First-principles data

Formula; Symmetry; Case; Method; Remark; Surface energy per unit area [J/m2]
bcc strontium(111) surface; -; thickness t = 5.4 Å; PET-OMAD-S (machine-learned potential); -; 0.4
Ca4AuSnN2; Amm2; (010) surface, 8.7 Å film; r²SCAN; -; 1.1
AgScTe2(001) surface; P-42_1m, no. 113; thickness t = 13.7 Å; r²SCAN; -; 0.3
HfAuN; R-3m; (11-20) surface, 10.5 Å film; HSE; doubtful: it includes the strain energy of another functional's geometry; 1.4